Computed values

Within r2SCAN+rVV10, Fm-3m Rh(110) on Cmc21 ZrGeTe4(010) is found to have a minimum distance across the interface d_min of 2.49 Å and an interfacial dipole energy of 0.28 eV.

Fm-3m Rh(111) on R-3c AlF3(0001) was studied in r2SCAN+rVV10, where its minimum distance across the interface d_min equals 2.12 Å and its interfacial dipole energy equals -2.54 eV.